Calculated properties

Q: What does r2SCAN+rVV10 give for tetragonal NiScSe (P4/nmm, no. 129)?
A: The atomic volume is 17.5 Å3/atom.

Q: What does r2SCAN give for a (01-1)-oriented triclinic TiNb4Te2S6 surface (P-1, no. 2)?
A: The vacuum work function is 4.83 eV.